compound & symmetry & case & functional & remark & result \\
\hline
yuanjiangite (AuSn) & - & under uniaxial strain of +2% in the [1-100] direction & PW91 & - & DOS within ~0.2 eV of E_F 0.334 states/eV per atom; ⟨v_F⟩ 11.21 10⁵ m/s \\
CoNi2Cl6 & - & two-dimensional structure & vdW-DF2 & - & net spin moment 0.8 μB per atom \\
ordered Sn0.125Si0.375Ge0.5 & Pmm2, no. 25 & - & PBE0@PBE & doubtful: the step to a band edge, which was taken from another method's bands, may not hold here & calculated minimum direct energy gap 1.554 eV \\
Ag3IBr2 & P-3m1 & - & GFN1-xTB (tight binding) & - & G_H 11.47 GPa; Young's modulus (Voigt–Reuss–Hill average) 32.18 GPa; elastic stiffness coefficient c11 72.02 GPa; elastic stiffness coefficient c12 47.85 GPa; elastic stiffness coefficient c13 49.78 GPa \\